Computed values

## yttrium ruthenium germanide Y4Ru7Ge6 [Im-3m]
r2SCAN results
average Bader volume of Y: 13.6 Å3
average Bader volume of Ru: 18.5 Å3
average Bader volume of Ge: 17.6 Å3

## Pt-Cu-Au compound Pt2Cu3Au3 [Immm]
r2SCAN results
average Bader volume of Pt: 16.6 Å3
average Bader volume of Cu: 10.9 Å3
average Bader volume of Au: 17.5 Å3

## C14H18Cl2N2Pd [P-1]
r²SCAN+rVV10 results
average Bader volume of N: 11.5 Å3
average Bader volume of H: 6.2 Å3
average Bader volume of Pd: 18.2 Å3
average Bader volume of C: 10.0 Å3
average Bader volume of Cl: 32.6 Å3

## Ge2Br3F [C2/m]
r²SCAN+rVV10 results
average Bader volume of Ge: 19.8 Å3
average Bader volume of Br: 36.3 Å3
average Bader volume of F: 14.9 Å3

## Sc-Hf-Zr compound ScHf3Zr2 [P-62m]
r2SCAN results
average Bader volume of Sc: 13.1 Å3
average Bader volume of Hf: 25.9 Å3
average Bader volume of Zr: 23.3 Å3

## C18H13ClN2O [P-1]
r²SCAN+rVV10 results
average Bader volume of C: 10.0 Å3
average Bader volume of H: 6.5 Å3
average Bader volume of O: 16.0 Å3
average Bader volume of N: 18.9 Å3
average Bader volume of Cl: 31.6 Å3

## potassium uranium oxide K4UO5 [P-1]
r2SCAN results
average Bader volume of K: 19.9 Å3
average Bader volume of U: 14.7 Å3
average Bader volume of O: 17.0 Å3

## Mn-W-Al compound Mn2WAl [P4/mmm]
r2SCAN results
average Bader volume of Mn: 13.4 Å3
average Bader volume of W: 18.2 Å3
average Bader volume of Al: 9.3 Å3

## BaCaSbF7 [P21/c]
r2SCAN results
average Bader volume of Ba: 25.4 Å3
average Bader volume of Ca: 11.5 Å3
average Bader volume of Sb: 18.4 Å3
average Bader volume of F: 15.1 Å3

## potassium barium cobalt hydride KBaCoH6 [F-43m]
r2SCAN results
average Bader volume of K: 19.6 Å3
average Bader volume of Ba: 27.2 Å3
average Bader volume of Co: 11.1 Å3
average Bader volume of H: 10.1 Å3

## Sc-Hf-Pd compound Sc4HfPd5 [P4/mmm]
r2SCAN results
average Bader volume of Sc: 11.0 Å3
average Bader volume of Hf: 13.7 Å3
average Bader volume of Pd: 24.5 Å3

## Ir2InGa2 [P4/mbm]
r2SCAN results
average Bader volume of Ir: 19.9 Å3
average Bader volume of In: 16.9 Å3
average Bader volume of Ga: 11.4 Å3

## Zr-Pd-Cu compound ZrPd8Cu2 [C2/m]
r2SCAN results
average Bader volume of Zr: 12.0 Å3
average Bader volume of Pd: 16.0 Å3
average Bader volume of Cu: 11.6 Å3

## Y3Ir8Cu [R3m]
r2SCAN results
average Bader volume of Y: 13.7 Å3
average Bader volume of Ir: 19.2 Å3
average Bader volume of Cu: 13.7 Å3

## Ba2NiGe3 [Fmmm]
r2SCAN results
average Bader volume of Ba: 28.0 Å3
average Bader volume of Ni: 20.4 Å3
average Bader volume of Ge: 27.1 Å3

## Co-Ni compound CoNi2 [Cmcm]
r2SCAN results
average Bader volume of Co: 10.3 Å3
average Bader volume of Ni: 10.7 Å3

## Sc-Mn-Cu compound Sc5MnCu4 [P4/mmm]
r2SCAN results
average Bader volume of Sc: 11.8 Å3
average Bader volume of Mn: 25.2 Å3
average Bader volume of Cu: 22.5 Å3

## hafnium selenide Hf3Se4 [C2/m]
r2SCAN results
average Bader volume of Hf: 14.7 Å3
average Bader volume of Se: 27.4 Å3

## Ba-Sr-Ca compound Ba3Sr4Ca3 [Pm]
r2SCAN results
average Bader volume of Ba: 54.3 Å3
average Bader volume of Sr: 49.6 Å3
average Bader volume of Ca: 67.5 Å3

## La-Ni-Sn compound La3NiSn [P63/mmc]
r2SCAN results
average Bader volume of La: 26.1 Å3
average Bader volume of Ni: 20.6 Å3
average Bader volume of Sn: 44.3 Å3

## magnesium iridium silicide Mg2IrSi [P63/mmc]
r2SCAN results
average Bader volume of Mg: 6.1 Å3
average Bader volume of Ir: 37.0 Å3
average Bader volume of Si: 17.2 Å3

## Y-Co-Zn compound Y6CoZn [I4/mmm]
r2SCAN results
average Bader volume of Y: 26.7 Å3
average Bader volume of Co: 30.5 Å3
average Bader volume of Zn: 30.1 Å3

## Nb-Al compound Nb2Al3 [Fdd2]
r2SCAN results
average Bader volume of Nb: 18.4 Å3
average Bader volume of Al: 14.8 Å3

## La-Pd-Al compound La3Pd4Al4 [Immm]
r2SCAN results
average Bader volume of La: 21.7 Å3
average Bader volume of Pd: 28.6 Å3
average Bader volume of Al: 12.0 Å3

## silver gold fluoride AgAuF4 [I4/mcm]
r2SCAN results
average Bader volume of Ag: 17.9 Å3
average Bader volume of Au: 17.4 Å3
average Bader volume of F: 13.1 Å3

## chromium molybdenum sulfide CrMoS4 [P-6m2]
r²SCAN+rVV10 results
average Bader volume of Cr: 8.9 Å3
average Bader volume of Mo: 12.3 Å3
average Bader volume of S: 21.2 Å3

## lanthanum ruthenium phosphide La5Ru19P12 [P-62m]
r2SCAN results
average Bader volume of La: 18.7 Å3
average Bader volume of Ru: 15.6 Å3
average Bader volume of P: 13.9 Å3

## zinc chromium fluoride ZnCr2F12 [P-1]
r²SCAN+U+rVV10 results
average Bader volume of Zn: 8.3 Å3
average Bader volume of Cr: 5.8 Å3
average Bader volume of F: 13.0 Å3

## barium neptunium zirconium oxide Ba4NpZr3O12 [Im-3m]
r²SCAN+U results
average Bader volume of Ba: 23.3 Å3
average Bader volume of Np: 15.3 Å3
average Bader volume of Zr: 10.0 Å3
average Bader volume of O: 14.3 Å3

## Fe-Pd compound FePd2 [P-3m1]
r2SCAN results
average Bader volume of Fe: 11.3 Å3
average Bader volume of Pd: 15.6 Å3

## calcium tin arsenide Ca5Sn2As6 [Pbam]
r²SCAN+rVV10 results
average Bader volume of Ca: 14.4 Å3
average Bader volume of Sn: 23.2 Å3
average Bader volume of As: 35.3 Å3

## potassium protactinium niobium oxide K4Pa3NbO12 [Im-3m]
r2SCAN results
average Bader volume of K: 18.1 Å3
average Bader volume of Pa: 15.5 Å3
average Bader volume of Nb: 9.3 Å3
average Bader volume of O: 15.3 Å3